formula, symmetry, theory, density [g cm⁻³], energy above the convex hull of competing phases [meV atom⁻¹], E_coh [eV/atom], N(E_F) [per eV per atom]
Ag2AuIn5Bi, I-4m2, r²SCAN, 8.85, 44, 2.71, 0.37